| crystal | symmetry | case | theory | result | lab value |
|---|---|---|---|---|---|
| MgMnSe2 | P-4m2 | +2% biaxial strain in the (001) plane, other dimensions held | LDA | net magnetic moment μ 1.25 μB/atom | - |
| SnCd3STe3 | P3m1 | -0.8% (11-20) biaxial strain | HSE06 | volume 33.8 Å³/atom | - |
| gallium(II) sulfide | I4/mmm | - | PBEsol | calculated energy gap 0.00 eV | GaS (phase not stated): band gap = 2.5 eV (indirect, bulk) |
| lead zinc oxide PbZn7O8 | P3m1 | - | r2SCAN | a 6.619 angstrom; length of lattice vector c 5.384 angstrom; calculated density 6.444 g cm⁻³; mean nearest-neighbour distance 1.996 angstrom; shortest O–X distance (X in the first shell) 1.958 angstrom; largest O–ligand distance in the first coordination shell 2.025 angstrom | - |